Simulation summary

We ran r²SCAN molecular dynamics on the recoil ejection of HfS from the surface of reconstructed clean monoclinic HfO2(001) after replacing O with S at a density of 2.8 per nm² (18.43 eV recoil along the outward surface normal applied to HfS as a unit, bridging ligands included, 4 Hf-O, 1 Hf-S and 1 S-Hf surface bonds, Hf 1.16 Å beneath the topmost atom, 1.06 nm² supercell, T = 0 K, single MD trajectory, fragment taken as the kicked atoms with any ligands carried along, less any that detached) and found that its inward force on the departing fragment at 14.19 fs is 6.15 eV/Å, its inward force on the departing fragment at 26.15 fs is 5.94 eV/Å, its inward force on the departing fragment at 41.77 fs is 4.90 eV/Å, its inward force on the departing fragment at 59.04 fs is 3.83 eV/Å, its inward force on the departing fragment at 77.04 fs is 3.56 eV/Å and its inward force on the departing fragment at 101.03 fs is 4.13 eV/Å.